DFT results

Task: estimate the RPBE//rev-vdW-DF2 result for SiH(CH$_{3}$)$_{3}$ on the hfac-covered Ru(0001) surface (1.3 hfac nm⁻²) (1.59 nm² cell, hfac: hexafluoroacetylacetonate) (remark: the same calculation in rev-vdW-DF2 missed its lab check on clean surfaces; an adsorbed state may be short-lived; it may split as it lands).
Answer: ΔE$_{ads}$ (negative for stable adsorption) 0.13 eV

Q: What does PBEsol give for the layered hexagonal polymorph of Zn$_{0.67}$Mg$_{0.33}$O (kept unbuckled) with sodium on 8.33% of the metal sites and 4.17% of the oxygen sites vacant for charge balance (stress-free, one quasi-random Zn28Mg16Na4O46 cell) (remark: the same calculation in HSE06 missed its lab check)?
A: The theoretical band-gap energy (counting any defect levels) is 0.8 eV.

Q: What does r²SCAN molecular dynamics give for the recoil ejection of SiHBr from the surface of clean Si(100)-p(2×2) buckled-dimer surface after addition of 5.1 HBr per nm² (kick along the outward normal to the group SiHBr as a whole, which has 2 Si-Si bonds to the surface and whose Si lies 2.12 Å below the highest atom, 1.18 nm² cell at 0 K) (remark: not checked against measurements)?
A: The estimated residual outward kinetic energy of SiHBr after escape, for a recoil energy of 10.37 eV is 1.88 eV, the estimated residual outward kinetic energy of SiHBr after escape, for a recoil energy of 10.95 eV is 2.97 eV, the estimated residual outward kinetic energy of SiHBr after escape, for a recoil energy of 12.22 eV is 4.85 eV and the estimated residual outward kinetic energy of SiHBr after escape, for a recoil energy of 15.21 eV is 8.76 eV.

Q: What does PBEsol give for defective CaTiO$_{3}$ in the perovskite structure with 1 O vacancy and 2 Ti-site Er per 8 f.u. (lowest arrangement found, stress-free, space group P1, pseudocubic axes a ≤ b ≤ c, single domain at 0 K and fixed strain) (remark: the same calculation in r2SCAN+rVV10 missed its lab check; the cell is polar, so this may be a frozen ferroelectric's response; r2SCAN+rVV10 overestimates undoped CaTiO3's permittivity)?
A: The directionally averaged static relative permittivity ε$_{r}$ is 34.8, the static dielectric constant ε$_{0}$ in the a direction is 47.2, the static ε$_{r}$ along b is 32.7 and the static permittivity ε$_{c}$ is 24.3.